First-principles data

- magnesium oxide, N–vacancy defect pair (N_O–V_O), charge 0, spin 1/2, about C2v symmetry, nucleus: N with 6 Mg at 2.04 to 2.09 Å, part of the defect, 4.74 Å from the atom with the most spin: DD-PBE0 on HSE06 geometries isotropic ¹⁴N hyperfine coupling a 8.48 MHz, axial ¹⁴N hyperfine coupling b (A∥ = a + 2b) 2.75 MHz, quadrupole coupling eQVzz/h of ¹⁴N 0.84 MHz, net spin on the atom (in its Voronoi cell) 0.052 electrons
- alpha-aluminum oxide [R-3c, No. 167], Sc dopant on an Al site, spin magnetic moments of 0 and 1 μB in charge states 0 and -1, respectively: DD-r²SCAN (remark: such barriers missed their lab check, and real ones can be far lower) classical capture barrier from the configuration-coordinate curves (electron capture at charge 0) 0.02 eV, Marcus capture barrier (electron capture at charge 0) 0.01 eV
- ZnMgSe2 [P-4m2, No. 115], Cu dopant on a Zn site, chemically ordered alloy: HSE06 hybrid DFT (remark: this method missed its lab check on levels) zero phonon line (electron capture at charge 0) 1.93 eV, relaxation energy (electron capture at charge 0) 0.26 eV, mean phonon energy (electron capture at charge 0) 31 meV, lower bound on the Huang Rhys factor (electron capture at charge 0) 8.3, classical barrier to nonradiative capture (electron capture at charge 0) 2.70 eV, emission peak if radiative (electron capture at charge 0) 1.67 eV
- reaction SiH2Cl2* → SiHCl2* + H* on Si-terminated CoSi2(111) precovered with 3.6 CO per nm², in-plane cell area 1.12 nm²: rev-vdW-DF2 (remark: not checked against measurements) reaction energy (each species adsorbed separately) -0.44 eV
- gaseous Nb(CF3)Cl4, name: tetrachloro(trifluoromethyl)niobium: G0W0@ωB97X-D3(BJ)//ωB97X-D3(BJ) (remark: not checked against measurements) binding energy of occupied level 1 (counted from the highest, with levels of like energy grouped) 11.1 eV, binding energy of occupied level 2 (counted from the highest, with levels of like energy grouped) 11.9 eV, binding energy of occupied level 3 (counted from the highest, with levels of like energy grouped) 12.2 eV, binding energy of occupied level 4 (counted from the highest, with levels of like energy grouped) 12.5 eV, binding energy of occupied level 5 (counted from the highest, with levels of like energy grouped) 12.9 eV, binding energy of occupied level 6 (counted from the highest, with levels of like energy grouped) 13.0 eV
- gaseous W(iPr)Cl5, name: pentachloro(isopropyl)tungsten: G0W0@ωB97X-D3(BJ)//ωB97X-D3(BJ) (remark: not checked against measurements) binding energy of occupied level 1 (counted from the highest, with levels of like energy grouped) 9.8 eV, binding energy of occupied level 2 (counted from the highest, with levels of like energy grouped) 10.7 eV, binding energy of occupied level 3 (counted from the highest, with levels of like energy grouped) 11.3 eV, binding energy of occupied level 4 (counted from the highest, with levels of like energy grouped) 11.5 eV, binding energy of occupied level 5 (counted from the highest, with levels of like energy grouped) 12.0 eV, binding energy of occupied level 6 (counted from the highest, with levels of like energy grouped) 12.5 eV
- bixbyite In2O3 [Ia-3], Se on O's site, net spin 0 μB at charge +2 and 1 μB at charge +1: HSE06 hybrid DFT (remark: one charge is never the lowest (negative U)) mass-weighted displacement ΔQ between the charge states (+2/+1) 4.93 amu^½ Å, largest displacement of an atom between the charge states (+2/+1) 0.33 Å
- monoclinic hafnia, Nb–Sc defect pair (Nb_Hf–Sc_Hf), charge +1, spin 1/2, about C1 symmetry, nucleus: Nb with 7 O at 1.88 to 2.28 Å, part of the defect, 4.27 Å from the atom with the most spin: HSE06 hybrid DFT net spin on the atom (in its Voronoi cell) -0.001 electrons, net d spin on the atom (in its PAW sphere) -0.001 electrons
- interstitial Ga near a-SiO2 on a-InGaZnO4, model 2, 2.3 Å into the amorphous SiO2 from interface 2, bonded to 4 O at charge +3, bonded to 1 O at charge +1, Fermi level at the VBM of amorphous InGaZnO4, against α-Ga: HSE06 hybrid DFT (remark: one site in one model; its depth differs with its charge; a hybrid's energy for a metal is a doubtful reference; not checked against measurements) formation energy (charge +2) -3.96 eV
- amorphous GaZnO_x (Ga/Zn = 5/1), quenched structure 7, no defects: LAK ΔSCF on r²SCAN geometries (remark: such values missed their lab check; a learned potential made the glass) change in the mean binding-energy difference O 1s less Ga 2p (relative to crystalline β-Ga2O3) -0.01 eV, change in the mean binding-energy difference O 1s less Zn 2p (relative to crystalline ZnO) -0.02 eV
- adsorbate-free Mo(110), gain peak (mostly the C-H stretch of CH3 bonded to N; the lower in wavenumber of 2 such) in the infrared difference spectrum (after less before, reacting groups only, field normal to the surface, 20 cm-1 line width) of the step SiMe3(NMe2) → SiMe3* + NMe2*, in-plane cell area of 1.1 nm²: r²SCAN+rVV10 (remark: not checked against measurements; the product may have lower forms) infrared intensity gained (per cell, as that of one line of the same height) 2.0 km/mol
- aluminum nitride, C–Li defect pair (C_N–Li_Al), charge -2, spin 1/2, about C3v symmetry, nucleus: N with 4 Al at 1.87 to 1.94 Å, 2.95 Å from the atom with the most spin, mean of 3 alike: PBEsol on HSE06 geometries isotropic ¹⁴N hyperfine coupling a 7.12 MHz, axial ¹⁴N hyperfine coupling b (A∥ = a + 2b) 2.01 MHz, quadrupole coupling eQVzz/h of ¹⁴N 0.12 MHz, net spin on the atom (in its Voronoi cell) 0.039 electrons
- magnesium-substituted bulk AlN in the graphite-like hexagonal phase (sheets held planar, 18.8% of cations substituted, compensated by removing 6.25% of the nitrogen), fully relaxed Al39Mg9N45 supercell, one special quasi-random structure: HSE06 on r²SCAN+rVV10 geometries (remark: not checked against measurements) energy relative to the wurtzite phase 84.6 meV per formula unit
- clean β2(2×4)-reconstructed InAs(001), reaction Zn(C2H5)2(g) → ZnC2H5* + C2H5* (dissociative adsorption) at the two atoms of one dimer (bare As and bare As), dimer of the uppermost layer, lateral cell area of 2.96 nm²: transition-state theory on r²SCAN+rVV10 (remark: this method missed its lab check on barriers; a lower path may exist) log10 of the rate constant of crossing the barrier in s⁻¹ (from the adsorbed state, 400 °C) 2.0, log10 of the rate constant of crossing the barrier in s⁻¹ (from the adsorbed state, 550 °C) 4.0, log10 of the rate constant of crossing the barrier in s⁻¹ (from the adsorbed state, 700 °C) 5.4
- the gas-phase dissociative ionization e⁻ + Ru(CO)2(tBu-dad) → Ru(CO)(tBu-dad) + CO⁺ + 2 e⁻, tBu-dad: 1,4-di-tert-butyl-1,4-diazabutadiene: B2GP-PLYP-D3(BJ)//ωB97X-D3(BJ) (remark: not checked against measurements; a ground state's spin is unsure) thermochemical threshold energy at 0 K 15.67 eV
- amorphous In-Ga oxide (In:Ga = 2:1), O atom (neighbours Ga at 1.82 Å (which has 5 O), In at 2.09 Å (5 O), In at 2.31 Å (6 O); 2.55 Å from the defect) at interstitial H (charge -1; as H on metal; nearest metals Ga at 1.7 Å, In at 1.9 Å, Ga at 3.0 Å, In at 3.2 Å and In at 3.4 Å): LAK on r²SCAN geometries (remark: such values missed their lab check; a learned potential made the glass; the structure isn't a minimum in HSE06; usually not the lowest form at this charge) quadrupole coupling C_Q of ¹⁷O 5.04 MHz, field-gradient asymmetry η 0.36